DFT results

At the HSE06 level, the (110) surface of CaHf4Zn5 in P4/mmm (9.4 Å film) shows a density of states within about 0.2 eV of the Fermi energy of 0.484 states/eV per atom.

According to HSE06, the (311) L12 MnPt$_3$ surface in Pm$\bar{3}$m (3.5 Å film) has a density of states within about 0.2 eV of the Fermi energy of 0.321 states/eV per atom, an electron spin polarization in an energy window around E$_F$ of 58.45 % and a maximum local spin moment of 4.477 μB.

At the r²SCAN+rVV10 level, the (11$\bar{2}$0) trigonal Cu$_5$Ni surface in P$\bar{3}$m1 (6.3 Å film) shows a density of states within about 0.2 eV of the Fermi energy of 0.445 states/eV per atom, an electron spin polarization in an energy window around E$_F$ of -26.88 % and a maximum local spin moment of 0.871 μB.

According to PBEsol, a (10$\bar{1}$0) surface slab of GeNi$_2$Y (about 10 Å thick (on the ordered crystal's own axes), with Co for the outermost Ni) has a density of states within about 0.2 eV of the Fermi energy of 0.903 states/eV per atom, an electron spin polarization in an energy window around E$_F$ of -26.16 % and a maximum local spin moment of 1.001 μB.